formula & case & method & remark & result \\
\hline
bond scission of adsorbed CH2CHCH2O that gives CH2CHCHO* and H* on nickel (111) & - & r²SCAN+rVV10//rev-vdW-DF2 & the same calculation in rev-vdW-DF2 missed its lab check & E_a from the adsorbed reactant 0.57 eV \\
added Pt atom in a-Si2N2O & average of the lowest-energy sites of the cells & r²SCAN & not checked against measurements; a learned potential made the glass; the guest binds to a flaw of the glass in some cells; charge or spin leaves the guest in some cells; inside a band & (+3/+2) charge transition level above the VBM -1.42 eV \\